Simulation summary

Task: estimate the r²SCAN result for ordered Sr0.5Ca0.5Mg2GaSn (Amm2).
Answer: V/N 25.2 Å^3/atom